| compound | space group | case | method | remark | result | observed |
|---|---|---|---|---|---|---|
| Cd3S2Se | Imm2 | neutral Cd vacancy (next to 2 S and 2 Se), 30-atom cell, from the pure elements | DFT-PBEsol | - | defect formation energy 3.33 eV | - |
| MgV2O6 | C2/m | (110) surface, 9.8 Å film | CHGNet 0.3.0 (machine-learned potential) | - | surface energy 0.35 J/m2 | - |
| zinc silicon nitride (ZnSiN2) | P3m1, no. 156 | (11-20) surface, d_slab = 6.2 Å | HSE06@PBE | - | electron affinity 3.76 eV | - |
| wurtzite ZnS | P63mc | (11-20) surface, 3.8 Å film | HSE06@PBE | - | ionization energy 7.19 eV | ZnS (phase not stated): ionisation energy 7.5 eV (photothreshold) |
| Fe2O3 | R-3c | - | PBE+U | - | net moment 1.99 μB/atom | Fe2O3 (γ (maghemite)): saturation moment per atom 0.478 μB |
| delafossite RhAgO2(11-20) surface | - | d_slab = 9.3 Å | DFT-PBE | - | ionization energy 4.48 eV | - |
| Ti3CN2 | I4/mmm | (001) surface, 12.7 Å film | DFT-PBEsol | - | mean distance to the nearest neighbour 2.079 Å; distance between the film's outermost nuclei 10.71 Å; shortest distance between two atoms 2.008 Å | - |
| Ni2AuSn | Fm-3m | - | DFT-PBEsol | - | energy of formation -0.16 eV/atom | - |
| InBP2 | R3m, no. 160 | Hg replacing In, site fraction 1/7 | PET-OMat-S (machine-learned potential) | - | substitution energy 0.51 eV | - |
| ordered CdS0.6Te0.4(100) surface | I-4m2, no. 119 | d_slab = 4.4 Å | PBE+D4 | - | calculated band gap 1.48 eV | CdS0.6Te0.4 (alloy): optical gap 1.54 eV (film, direct allowed transition, Tauc plot) |
| Ge2Si3 | C2/m | (001) surface, 16.0 Å film, hydrogen-capped | DFT-PBEsol | - | distance between the film's outermost nuclei other than H 15.13 Å; shortest distance between two atoms other than H 2.348 Å | - |
| ordered TaS0.5Se1.5 | P3m1, no. 156 | Br replacing Se (site 3 of 3), site fraction 1/12 | DFT (LDA) | - | density of states within about 0.4 eV of the Fermi level 0.546 states/eV per atom | - |
| WMoO6 | Pmc21 | sheet, 1 layer | r²SCAN+rVV10 | doubtful | ionization energy 9.11 eV | - |
| AlCuTa2 | Pmmm, no. 47 | neutral antisite Ta on the Cu sublattice, 32-atom simulation cell | DFT-PBEsol | - | density of states within about 0.4 eV of the Fermi level 0.572 states/eV per atom | - |
| CuAl2 | P-3m1, no. 164 | Au replacing Cu, biaxial ε∥ = +2% in (0001) ({111} in cubic indices), 1/9 substitution | DFT-PBE | - | density of states within about 0.4 eV of the Fermi level 0.292 states/eV per atom | - |
| Mo3InTe3 | P63/m | (0001) surface, 6.8 Å film | PET-OMAD-S (machine-learned potential) | - | surface energy 0.90 J/m2 | - |